DFT results

monoclinic Ge1 S4 Sc6 Sn1 (C2/m), +1% uniaxial strain along [010] | SevenNet-0 (machine-learned potential) | volume: 20 Å³/atom
WTe2 (P-6m2), -1.5% biaxial strain in the (0001) plane, other dimensions held | r2SCAN+rVV10 | electron effective mass: 0.43 m_e
cubic Cr5 Cu1 Se8 (F-43m), -1.2% biaxial strain in the (001) plane | r2SCAN-L | density of states within about 0.4 eV of the Fermi level: 0.287 states/eV per atom | spin polarisation near the Fermi level: 92.65 % | largest spin moment on one atom: 3.436 μB
InScN2 (P-3m1), P-3m1 order with 50% unlike pairs | SevenNet-l3i5 (machine-learned potential) | volume: 14 Å³/atom
PtPdNiGa (Pmmm) | LDA | calculated band gap: 0.0 eV
Sr3HfMn2O9 (P-3m1) | SCAN0 | calculated smallest direct gap: 4.404 eV | largest spin moment on one atom: 2.858 μB
tetragonal Fe1 O6 Sr2 Ta1 (P4/mmm), +2% biaxial strain in the (001) plane | r2SCAN | lattice constant a: 4.040 Å | lattice constant c: 7.985 Å | density: 6.472 g/cm³ | mean distance to the nearest neighbour: 2.126 Å | shortest distance from O to its first shell of neighbours: 1.940 Å | longest distance from O to its first shell of neighbours: 2.052 Å
orthorhombic B6 Nb5 (Cmmm), +1% biaxial strain in the (001) plane | PBEsol | calculated band gap: 0.0 eV
RuCoAg2Al6 (P3m1), -2.4% biaxial strain in the (10-10) plane | r2SCAN+rVV10+SOC | volume: 15 Å³/atom
cubic Ag2 Al1 Cl6 Na1 (Fm-3m) | MS-B86bl | volume: 25 Å³/atom
rhombohedral Cl6 Ga1 Sb1 (R-3) | r2SCAN | shear modulus (Hill average): 19.55 GPa | Young's modulus (Hill average): 48.22 GPa | elastic constant C11: 51.29 GPa | elastic constant C12: 9.60 GPa | elastic constant C13: 23.22 GPa
Ti7Mn2 (C2/m), +0.8% biaxial strain in the (001) plane | PBEsol | volume: 15 Å³/atom